DFT results

At the DFT-PBE level, W2B(101) surface (I4/mcm, No. 140) (slab thickness = 9.1 Å) shows a work function of 4.35 eV.
At the DFT (LDA) level, MgHgS2(110) surface (P4/mmm, No. 123) (slab thickness = 8.1 Å) shows a work function of 5.23 eV.
According to WC, TiSi(010) surface (Cmmm, No. 65) (slab thickness = 4.1 Å) has a work function of 3.68 eV.
According to PBE+D3(BJ), a sheet of SnMoS4 (Cm) (2 layers) has a work function of 5.90 eV.